Calculated properties

According to SCAN, Ga2SeS4 (I4/m, no. 87) (remark: doubtful: it includes the strain energy of another functional's geometry) has an energy of mixing from Ga2Se5 and Ga2S5 in the I4/m structure of -97.16 meV/atom.